V_O + H near the interface of a-HfO<sub>2</sub> on a-InGaZn<sub>4</sub>O<sub>7</sub>, distance from interface 1 into the amorphous HfO<sub>2</sub>: 5.4 Å / r²SCAN (remark: one site in one model; the passivant doesn't stay bonded at the defect; the defect moves or rebonds away from this site; this method missed its lab check) / O–H separation at charge state +3 0.973 Å / harmonic O-H bond-stretching frequency, q = +3 3625 cm^-1 / anharmonic O-H stretch LVM frequency, charge state +3 3433 cm^-1 / harmonic O-D stretch wavenumber at charge state +3 2639 cm^-1 / anharmonic ν(O-D), q = +3 2537 cm^-1
a Ge dangling bond (backed by two Ge and one O) with added OH near the interface of HfO2 on Ge(001), 0.3 Å into the Ge from interface 2, the lower (001) face of Ge against HfO2 / r²SCAN (remark: one site in one model; the passivant also bonds to other atoms; this method missed its lab check) / O–H separation at charge state 0 1.041 Å / harmonic O-H bond-stretching frequency, q = 0 2237 cm^-1 / harmonic O-D stretch wavenumber at charge state 0 1629 cm^-1 / anharmonic ν(O-D), q = 0 1087 cm^-1
gaseous Hacac, name: acetylacetone (enol) / ωB97X-D3(BJ) / bond distance d(O–H) 1.008 Å
O dangling bond (backed by one Si) with added H near the interface of SiO2 on Si(110), distance from interface 1 into the amorphous SiO<sub>2</sub>: 5.8 Å / r²SCAN (remark: one site in one model; this method missed its lab check) / O–H separation at charge state 0 0.960 Å / harmonic O-H bond-stretching frequency, q = 0 3857 cm^-1 / anharmonic O-H stretch LVM frequency, charge state 0 3689 cm^-1 / harmonic O-D stretch wavenumber at charge state 0 2808 cm^-1 / anharmonic ν(O-D), q = 0 2718 cm^-1
an O vacancy with added 2 H near the interface of amorphous HfO2 on amorphous In2O3, 5.4 Å into the amorphous HfO2 from interface 1 / r²SCAN (remark: one site in one model; the passivant doesn't stay bonded at the defect; this method missed its lab check) / O–H separation at charge state +4 1.024 Å / harmonic O-H bond-stretching frequency, q = +4 2549 cm^-1 / harmonic O-D stretch wavenumber at charge state +4 1856 cm^-1
V_O with added H near the a-SiO<sub>2</sub>/a-InGaZnO<sub>4</sub> interface (model 2), distance from interface 1 into the amorphous SiO<sub>2</sub>: 0.4 Å / r²SCAN (remark: one site in one model; the passivant doesn't stay bonded at the defect; its depth differs with its charge; this method missed its lab check) / O–H separation at charge state +3 0.982 Å / harmonic O-H bond-stretching frequency, q = +3 3382 cm^-1 / anharmonic O-H stretch LVM frequency, charge state +3 3103 cm^-1 / harmonic O-D stretch wavenumber at charge state +3 2462 cm^-1 / anharmonic ν(O-D), q = +3 2315 cm^-1
near-interface Ti_In after H addition in a stack of amorphous Al<sub>2</sub>O<sub>3</sub> on (001)-oriented bixbyite In<sub>2</sub>O<sub>3</sub>, 3.7 Å deep in bixbyite-phase In<sub>2</sub>O<sub>3</sub>, relative to interface 1 / r²SCAN (remark: one site in one model; this method missed its lab check) / O–H separation at charge state +2 0.991 Å / harmonic O-H bond-stretching frequency, q = +2 3215 cm^-1 / anharmonic O-H stretch LVM frequency, charge state +2 2904 cm^-1 / harmonic O-D stretch wavenumber at charge state +2 2340 cm^-1 / anharmonic ν(O-D), q = +2 2177 cm^-1
an O vacancy with added H near the interface of amorphous Al2O3 on amorphous InGa3Zn2O8, 0.8 Å into the amorphous InGa3Zn2O8 from interface 2 / r²SCAN (remark: one site in one model; the passivant doesn't stay bonded at the defect; this method missed its lab check) / O–H separation at charge state +3 0.985 Å / harmonic O-H bond-stretching frequency, q = +3 3368 cm^-1 / anharmonic O-H stretch LVM frequency, charge state +3 3103 cm^-1 / harmonic O-D stretch wavenumber at charge state +3 2452 cm^-1 / anharmonic ν(O-D), q = +3 2313 cm^-1
O vacancy with added H and F near the a-Al<sub>2</sub>O<sub>3</sub>/a-InGaZnO<sub>4</sub> interface, distance from interface 1 into the amorphous InGaZnO<sub>4</sub>: 0.2 Å / r²SCAN (remark: one site in one model; this method missed its lab check) / O–H separation at charge state +2 0.968 Å / harmonic O-H bond-stretching frequency, q = +2 3674 cm^-1 / anharmonic O-H stretch LVM frequency, charge state +2 3464 cm^-1 / harmonic O-D stretch wavenumber at charge state +2 2675 cm^-1 / anharmonic ν(O-D), q = +2 2563 cm^-1
V_O + H near the interface of a-Al<sub>2</sub>O<sub>3</sub> on a-InGaZn<sub>4</sub>O<sub>7</sub>, distance from interface 1 into the amorphous InGaZn<sub>4</sub>O<sub>7</sub>: 1.0 Å / r²SCAN (remark: one site in one model; the passivant doesn't stay bonded at the defect; its depth differs with its charge; this method missed its lab check) / O–H separation at charge state +3 1.034 Å / harmonic O-H bond-stretching frequency, q = +3 2392 cm^-1 / anharmonic O-H stretch LVM frequency, charge state +3 1821 cm^-1 / harmonic O-D stretch wavenumber at charge state +3 1741 cm^-1 / anharmonic ν(O-D), q = +3 1418 cm^-1
an O vacancy with added 2 H near the interface of amorphous HfO2 on amorphous InGa3Zn2O8, 0.2 Å into the amorphous HfO2 from interface 1 / r²SCAN (remark: one site in one model; the passivant doesn't stay bonded at the defect; this method missed its lab check) / O–H separation at charge state +4 1.003 Å / harmonic O-H bond-stretching frequency, q = +4 2893 cm^-1 / anharmonic O-H stretch LVM frequency, charge state +4 2401 cm^-1 / harmonic O-D stretch wavenumber at charge state +4 2106 cm^-1 / anharmonic ν(O-D), q = +4 1854 cm^-1